Simulation summary

## CrFe2AlB4 (space group Pmmm, no. 47)
GGA-PBEsol results
volume: 8.3 Å³/atom

## hexagonal Co2Ge
r²SCAN results
density: 9.16 g/cm³
energy above competing phases: 138 meV/atom
cohesive energy: 4.38 eV/atom
states at Fermi level: 0.62 per eV per atom
experiment: density 8.91 g/cm³ (hexagonal)

## Gd2Sb (space group I4/mmm, no. 139)
r²SCAN results
net moment: 5.36 μB/atom

## CaHo2ZrN4 (space group Fmm2, no. 42)
HSE results
remark: 4f levels left out
computed band gap: 1.80 eV

## NaUN2 (space group I41/amd, no. 141)
GGA-PBE results
net moment: 0.00 μB/atom

## Rb3InS3 (space group C2/m)
r2SCAN+rVV10 results
computed band gap: 2.76 eV

## YAuGe (space group P63mc, no. 186)
GGA-PBE results
energy of formation: -0.85 eV/atom

## GaOBr (space group Pca21, no. 29)
r2SCAN+D4 results
exfoliation energy: 11.7 meV/Å²
depth of a free layer's lowest empty level below the vacuum's: 4.44 eV

## SrCu2GeSe4 (space group Ama2, no. 40)
r²SCAN results
volume: 23.9 Å³/atom

## Y4Fe3C3 (space group Pm-3n, no. 223)
r²SCAN results
energy of formation: -0.23 eV/atom

## Mg3Ti4Nb2N9 (space group I41/a, no. 88)
r²SCAN results
density: 5.39 g/cm³
energy above competing phases: 54 meV/atom
cohesive energy: 5.98 eV/atom
states at Fermi level: 0.31 per eV per atom

## LuOs2Ge (space group Fm-3m, no. 225)
r²SCAN results
computed band gap: 0.00 eV